First-principles data

Hg(In) (site 1 of 4) in ordered In0.5Ga0.5Se0.875Te0.125 in #6 (sublattice concentration 1/8) was studied in rVV10, where its substitutional energy equals 1.11 eV.
A (001) surface slab of VFe2Pt2 (~8 Å thick ({110} of the parent tetragonal lattice), outermost Pt replaced by Ir) was studied in mBEEF (remark: doubtful), where its work function Φ equals 4.71 eV.
IrNiSn4(1 0 1) surface in #123 (14.5 Å thick layer) was studied in r2SCAN, where its mean NN distance equals 2.686 angstrom, its film thickness measured between the outermost atomic centers equals 12.77 angstrom and its minimum interatomic distance equals 2.633 angstrom.
Within r2SCAN, neutral Li(i) in matlockite-type yttrium oxychloride (24-site supercell, all Δμ = 0 relative to the elemental phases) is found to have a ΔEf of 2.54 eV.
Within PBEsol, In(Mg) in BaCa2Mg in #123 (sublattice concentration 1/8) is found to have a substitutional energy of -0.96 eV.
Within HSE06, ordered Sc2S2.5Se0.5 in #12 is found to have a computed widest DOS gap near the Fermi level EF of 1.038 eV and a computed energy separation between the highest filled and lowest empty states of 1.038 eV.
Within HSE06, Pt3Ni in #47 is found to have an electronic density of states near the Fermi level (within about 0.2 eV) of 0.543 states/eV per atom, a spin polarization ratio near the Fermi energy of -40.45 % and a highest spin moment of any atom of 1.332 μB.
Ti substituting for Ta (site 3 of 3) in HfTa3C3 in R3m (1 in 12) was studied in SevenNet-0 (machine-learned potential), where its substitutional energy equals -0.19 eV.
Within HSE06, PbCd2STe2(11-20) surface in #156 (9.3 Å thick layer) is found to have an electron affinity χ of 3.04 eV.
Within TASK, B(Ge) in Bi2Ge3O9 in #176 (sublattice concentration 1/6) is found to have a net spin magnetic moment per cell of 1 μB and a highest spin moment of any atom of 0.432 μB.
Neutral V(Na) in NaMnSi2O6 clinopyroxene (40-atom simulation cell) was studied in HSE06, where its computed widest DOS gap near the Fermi level EF equals 2.137 eV, its computed energy separation between the highest filled and lowest empty states equals 2.137 eV, its net spin magnetic moment per cell equals 15 μB and its highest spin moment of any atom equals 3.495 μB.
Ti5Co(10-10) surface in #194 (14.1 Å thick layer) was studied in WC, where its computed band-gap energy equals 0.00 eV.